Simulation summary

crystal	method	remark	result
hexagonal NiSb(10-10)/hexagonal Hf(10-10) stack	r2SCAN+rVV10	-	work of separation 3.33 J/m²; shortest distance across 2.74 Å; contact potential 0.777 eV
Pnnm CaCl2(110) on F-43m InP(110)	r2SCAN+rVV10	-	work of separation 0.423 J/m²; shortest distance across 2.63 Å; interface dipole 0.377 eV
rock-salt NdSb(100)/cubic YSb(100) stack	r2SCAN+rVV10	-	work of separation 1.44 J/m²; shortest distance across 3.14 Å; contact potential -0.115 eV
hexagonal La(0001)/tetragonal CuAl2(211) stack	r2SCAN+rVV10	-	work of separation 2.49 J/m²; shortest distance across 2.87 Å; contact potential -0.874 eV
antiperovskite Sr3BiN(110)/orthorhombic Zn2SnO4(100) [spinel (110)] stack	r2SCAN+rVV10	-	work of separation 2.48 J/m²; shortest distance across 1.87 Å; interface dipole -2.91 eV
rock-salt ErAs(100)/cubic TaN(100) stack	r2SCAN+rVV10	-	work of separation 1.39 J/m²; shortest distance across 2.34 Å; contact potential 0.967 eV
rhombohedral La4Ti3O12(01-12)/rhombohedral MoS2(0001) stack, coincidence cell 2	r2SCAN+rVV10	-	work of separation 0.456 J/m²; shortest distance across 2.99 Å; interface dipole -0.403 eV
tetragonal GeO2(101)/rhombohedral Bi2Te3(0001) stack	r2SCAN+rVV10	-	work of separation 0.278 J/m²; shortest distance across 3.13 Å; interface dipole 0.389 eV
hexagonal Ta2AlC(0001)/hexagonal MoSe2(0001) stack	r2SCAN+rVV10	this method failed a lab check: work of separation	work of separation 1.62 J/m²
tetragonal Cu2WS4(001)/tetragonal BaTiO3(110) stack	r2SCAN+rVV10	-	work of separation 0.302 J/m²; shortest distance across 2.75 Å; interface dipole 0.0237 eV
rhombohedral NaBiO3(0001)/tetragonal NiF2(101) stack	r2SCAN+rVV10	-	work of separation 0.423 J/m²; shortest distance across 2.27 Å; interface dipole -0.800 eV
hcp Er(10-10)/hexagonal MoN(10-10) stack	r2SCAN+rVV10	-	work of separation 3.79 J/m²; shortest distance across 2.15 Å; contact potential -0.848 eV
monoclinic HfTe3(001)/tetragonal PrSF(001) stack	r2SCAN+rVV10	this method failed a lab check: work of separation	work of separation 0.396 J/m²
bcc Cr(111)/tetragonal YB4(100) stack	r2SCAN+rVV10	-	work of separation 3.39 J/m²; shortest distance across 2.10 Å; contact potential -0.115 eV
Cm ScAl3N4(010) [wurtzite (11-20)] on F-43m AlP(110)	r2SCAN+rVV10	-	work of separation 1.36 J/m²; shortest distance across 1.75 Å; interface dipole -1.88 eV
cubic LaSn3(110)/cubic ZrOS(110) stack	r2SCAN+rVV10	this method failed a lab check: work of separation	work of separation 1.00 J/m²